Simulation summary

When Sr3CeNp2N6 [C2/m] is calculated with r²SCAN, the b-axis electron effective mass is 1.1 m_e, the effective mass of electrons along the ab-plane normal is 1.2 m_e and the electron effective mass along a is 1.8 m_e.

We ran r²SCAN+U on AuU(PO4)2 [C2/m] and found that its Au 5d orbital occupancy per atom is 9.5, its occupied Au 5d band centre relative to the VBM is -0.91 eV, its U 6d orbital occupancy per atom is 1.6, its occupied U 6d band centre relative to the VBM is -5.47 eV, its U 5f orbital occupancy per atom is 2.4 and its occupied U 5f band centre relative to the VBM is -2.64 eV.